rev-vdW-DF2 predicts that atomic H on the Mo(111) surface (the most weakly bound atom of an adsorbed layer of 9.7 H atoms/nm² (5 per cell), with the others left on the surface, most stable site) has a largest displacement of a host atom (in the cell, from all its H atoms together) of 0.10 Å and a strain energy of the host lattice (in the cell, from all its H atoms together) of 0.30 eV.